Computed values

formula, system, method, remark, film-center polar displacement along the bulk polar direction divided by the bulk polar displacement [%], in-plane polar displacement of cations relative to anions at the film centre (magnitude) [angstrom], "cation off-centering with respect to the anion sublattice in the middle of the film, toward the positive face [angstrom]"
free-standing (011) slab of polar orthorhombic (Pca21) ZrO2 with 12 cation layers, "polar axis c, bare", r2SCAN+rVV10, not checked against measurements; it may have no barrier to the lower form; only metastable, 67, 0.201, 0.074
free-standing (111) slab of polar orthorhombic (Pca21) HfO2 with 2 cation layers, "polar axis c, with 4 × (O replaced by 2 F) on each face per 45 Å² cell", r2SCAN+rVV10, not checked against measurements; it may have no barrier to the lower form; only metastable, 90, 0.242, 0.116